Computed values

1. C<sub>6</sub>H<sub>6</sub>IAs in P2<sub>1</sub>/m, No. 11: HSE06+D3 ρ 2.299 g/cm3, average nearest-neighbor distance ⟨d<sub>NN</sub>⟩ 1.255 Å, a 7.394 Å, b 7.100 Å, c 7.722 Å, ∠(a, c) of the conventional cell 93.90 deg
2. TaCoCu<sub>4</sub> in F-43m, No. 216: DFT (PBEsol) ρ 11.35 g/cm3, average nearest-neighbor distance ⟨d<sub>NN</sub>⟩ 2.466 Å, a 6.613 Å, average nearest-neighbor distance at the 16-coordinate Ta site 2.773 Å
3. CaVI<sub>4</sub> in P2/m, No. 10: r²SCAN+D3(BJ) ρ 4.582 g/cm3, average nearest-neighbor distance ⟨d<sub>NN</sub>⟩ 2.926 Å, a 6.873 Å, b 4.248 Å, c 7.432 Å, ∠(a, c) of the conventional cell 90.33 deg
4. CsLiCdSe2 in P2/c: HSE06 hybrid DFT ρ 4.657 g/cm3, average nearest-neighbor distance ⟨d<sub>NN</sub>⟩ 2.886 Å
5. MgCd<sub>3</sub>Hf<sub>4</sub>N<sub>8</sub> in C2, No. 5: HSE06 hybrid DFT ρ 8.160 g/cm3, average nearest-neighbor distance ⟨d<sub>NN</sub>⟩ 2.091 Å, a 7.026 Å, b 9.789 Å, c 7.027 Å, ∠(a, c) of the conventional cell 90.01 deg
6. Mg<sub>2</sub>NiLi in Fm-3m, No. 225: r2SCAN meta-GGA ρ 3.017 g/cm3, average nearest-neighbor distance ⟨d<sub>NN</sub>⟩ 2.733 Å, a 6.312 Å, average nearest-neighbor distance at the 8-coordinate Li site 2.733 Å
7. NiPtIr<sub>12</sub> in P-1, No. 2: r2SCAN meta-GGA ρ 21.60 g/cm3, average nearest-neighbor distance ⟨d<sub>NN</sub>⟩ 2.685 Å, a 4.689 Å, b 5.433 Å, c 8.558 Å, average nearest-neighbor distance at the 12-coordinate Ir site 2.709 Å
8. ZnHg3S4 in P-43m: r2SCAN meta-GGA ρ 6.790 g/cm3, average nearest-neighbor distance ⟨d<sub>NN</sub>⟩ 2.431 Å, a 5.794 Å, average nearest-neighbor distance at the 4-coordinate Hg site 2.566 Å
9. CaCu<sub>2</sub>O<sub>2</sub> in I4<sub>1</sub>/amd, No. 141: HSE06 hybrid DFT ρ 4.948 g/cm3, average nearest-neighbor distance ⟨d<sub>NN</sub>⟩ 1.936 Å, a 5.301 Å, c 9.515 Å, average nearest-neighbor distance at the 6-coordinate Ca site 2.527 Å
10. W<sub>8</sub>Al in Immm, No. 71: r2SCAN meta-GGA ρ 17.46 g/cm3, average nearest-neighbor distance ⟨d<sub>NN</sub>⟩ 2.707 Å, a 3.151 Å, b 9.506 Å, c 9.507 Å, average nearest-neighbor distance at the 14-coordinate W site 2.920 Å
11. NaLi<sub>2</sub>AcP<sub>2</sub> in P-3m1, No. 164: DFT (PBEsol) ρ 4.564 g/cm3, average nearest-neighbor distance ⟨d<sub>NN</sub>⟩ 2.718 Å, a 4.368 Å, c 7.176 Å, average nearest-neighbor distance at the 10-coordinate P site 2.920 Å
12. RuCrSb2 in Pmc21: DFT (PBEsol) ρ 8.953 g/cm3, average nearest-neighbor distance ⟨d<sub>NN</sub>⟩ 2.603 Å, a 3.869 Å, b 6.447 Å, c 5.898 Å, average nearest-neighbor distance at the 8-coordinate Sb site 2.819 Å
13. MgCd2Hg2Se5 in C2/m: r2SCAN meta-GGA ρ 7.545 g/cm3, average nearest-neighbor distance ⟨d<sub>NN</sub>⟩ 2.789 Å, a 13.29 Å, b 3.977 Å, c 9.865 Å, ∠(a, c) of the conventional cell 118.1 deg
14. Zr<sub>6</sub>TiV<sub>3</sub>Ag<sub>2</sub> in Pmm2, No. 25: DFT (PBEsol) (remark: doubtful) ρ 7.224 g/cm3, average nearest-neighbor distance ⟨d<sub>NN</sub>⟩ 2.838 Å
15. ZrPt<sub>4</sub>Au<sub>4</sub> in I4/mmm, No. 139: r2SCAN meta-GGA ρ 18.32 g/cm3, average nearest-neighbor distance ⟨d<sub>NN</sub>⟩ 2.826 Å, a 8.522 Å, c 4.143 Å, average nearest-neighbor distance at the 12-coordinate Pt site 2.876 Å
16. SbIn<sub>3</sub>O<sub>6</sub> in P2<sub>1</sub>/m, No. 11: r2SCAN meta-GGA ρ 7.166 g/cm3, average nearest-neighbor distance ⟨d<sub>NN</sub>⟩ 2.103 Å, a 8.917 Å, b 3.361 Å, c 9.047 Å, ∠(a, c) of the conventional cell 106.0 deg
17. Pb<sub>3</sub>Au<sub>2</sub>Hg<sub>2</sub>Sb<sub>4</sub> in P-3m1, No. 164: r2SCAN meta-GGA ρ 10.10 g/cm3, average nearest-neighbor distance ⟨d<sub>NN</sub>⟩ 2.942 Å, a 4.676 Å, c 16.54 Å, mean first-shell distance ⟨R⟩ for the Pb site 3.597 Å
18. MnGa<sub>2</sub>PO<sub>8</sub> in Cmmm, No. 65: r2SCAN meta-GGA ρ 5.349 g/cm3, average nearest-neighbor distance ⟨d<sub>NN</sub>⟩ 1.766 Å, a 6.094 Å, b 6.371 Å, c 5.650 Å, average nearest-neighbor distance at the 6-coordinate P site 1.709 Å
19. Ti<sub>3</sub>Pd<sub>2</sub>NiGa<sub>2</sub>Al in Amm2, No. 38: r2SCAN meta-GGA ρ 7.209 g/cm3, average nearest-neighbor distance ⟨d<sub>NN</sub>⟩ 2.557 Å, a 3.076 Å, b 12.31 Å, c 7.077 Å, average nearest-neighbor distance at the 11-coordinate Pd site 2.751 Å
20. Sc<sub>4</sub>AsP<sub>3</sub>S<sub>8</sub>Se<sub>8</sub> in C2, No. 5: r2SCAN meta-GGA ρ 3.360 g/cm3, average nearest-neighbor distance ⟨d<sub>NN</sub>⟩ 2.196 Å, a 21.15 Å, b 7.695 Å, c 8.066 Å, ∠(a, c) of the conventional cell 111.5 deg
21. HfTi<sub>2</sub>MoC<sub>2</sub>N<sub>2</sub> in C2, No. 5, ordered C2 structure: r2SCAN meta-GGA ρ 8.354 g/cm3, average nearest-neighbor distance ⟨d<sub>NN</sub>⟩ 2.129 Å, a 6.166 Å, b 8.816 Å, c 6.175 Å, ∠(a, c) of the conventional cell 90.47 deg
22. In<sub>13</sub>C<sub>2</sub> in R-3m, No. 166: r2SCAN meta-GGA ρ 5.906 g/cm3, average nearest-neighbor distance ⟨d<sub>NN</sub>⟩ 2.400 Å, a 8.511 Å, c 20.40 Å, mean first-shell distance ⟨R⟩ for the In site 2.900 Å
23. Sc2PtAgAl4 in Amm2: r2SCAN meta-GGA ρ 5.921 g/cm3, average nearest-neighbor distance ⟨d<sub>NN</sub>⟩ 2.613 Å, a 6.695 Å, b 4.247 Å, c 9.878 Å, average nearest-neighbor distance at the 9-coordinate Pt site 2.699 Å
24. Cs<sub>2</sub>Al<sub>2</sub>Se<sub>3</sub>S in Pm, No. 6: DFT (PBEsol) ρ 3.381 g/cm3, average nearest-neighbor distance ⟨d<sub>NN</sub>⟩ 2.636 Å, a 7.367 Å, b 6.009 Å, c 7.426 Å, ∠(a, c) of the conventional cell 118.4 deg
25. Ta<sub>2</sub>NbW<sub>2</sub>Al<sub>4</sub> in C2/m, No. 12: r2SCAN meta-GGA ρ 10.56 g/cm3, average nearest-neighbor distance ⟨d<sub>NN</sub>⟩ 2.730 Å, a 13.25 Å, b 3.490 Å, c 6.699 Å, ∠(a, c) of the conventional cell 109.1 deg
26. RhPtCuAl<sub>3</sub> in Pmm2, No. 25: r2SCAN meta-GGA ρ 7.439 g/cm3, average nearest-neighbor distance ⟨d<sub>NN</sub>⟩ 2.469 Å, a 4.106 Å, b 4.274 Å, c 5.629 Å, average nearest-neighbor distance at the 10-coordinate Rh site 2.794 Å
27. Sr<sub>5</sub>Cd in P4/mmm, No. 123: r2SCAN meta-GGA ρ 3.149 g/cm3, average nearest-neighbor distance ⟨d<sub>NN</sub>⟩ 3.855 Å, a 4.188 Å, c 16.55 Å, average nearest-neighbor distance at the 8-coordinate Cd site 3.522 Å
28. Cu<sub>3</sub>W<sub>13</sub> in Amm2, No. 38: r2SCAN meta-GGA ρ 17.52 g/cm3, average nearest-neighbor distance ⟨d<sub>NN</sub>⟩ 2.671 Å, a 6.327 Å, b 8.784 Å, c 8.801 Å, mean first-shell distance ⟨R⟩ for the W site 2.832 Å
29. Ga<sub>5</sub>In<sub>2</sub>P<sub>4</sub>Sb<sub>3</sub> in R3m, No. 160: r2SCAN meta-GGA ρ 4.977 g/cm3, average nearest-neighbor distance ⟨d<sub>NN</sub>⟩ 2.485 Å, a 4.138 Å, c 72.04 Å, average nearest-neighbor distance at the 4-coordinate In site 2.701 Å
30. Hg<sub>2</sub>Cd<sub>2</sub>S<sub>3</sub>Te in Cm, No. 8: r2SCAN meta-GGA ρ 6.292 g/cm3, average nearest-neighbor distance ⟨d<sub>NN</sub>⟩ 2.584 Å, a 14.23 Å, b 4.305 Å, c 7.442 Å, ∠(a, c) of the conventional cell 100.3 deg
31. SnZn<sub>5</sub>S<sub>2</sub>Se<sub>4</sub> in C2/m, No. 12: r2SCAN meta-GGA ρ 5.493 g/cm3, average nearest-neighbor distance ⟨d<sub>NN</sub>⟩ 2.489 Å, a 15.88 Å, b 3.884 Å, c 8.312 Å, ∠(a, c) of the conventional cell 103.1 deg
32. Sr<sub>4</sub>MgZn<sub>3</sub> in I4/mmm, No. 139: r2SCAN meta-GGA ρ 3.833 g/cm3, average nearest-neighbor distance ⟨d<sub>NN</sub>⟩ 3.389 Å, a 7.917 Å, c 15.78 Å